DFT results

wurtzite GaN in P63mc, Hg on Ga's site, charge 0, spin 1/2, about Cs symmetry, nucleus: Ga with 4 N at 1.94 to 1.95 Å, 1.95 Å from the atom with the most spin / PBEsol on HSE06 geometries / ⁶⁹Ga quadrupole coupling constant 8.91 MHz / N↑ − N↓ in the atom's Voronoi cell 0.000 electrons